First-principles data

We ran DFT-PBEsol on ordered HgSe₀.₈Te₀.₂ (space group R3m, #160) (on the lattice of Cd5Se4Te) and found that its lowest zone-center optical phonon frequency (negative if imaginary) is 14.39 1/cm.
We ran DFT-PBEsol on BaSbBi (space group Cmmm, #65) (at 4.5 GPa) and found that its lowest zone-center optical phonon frequency (negative if imaginary) is -57.89 1/cm.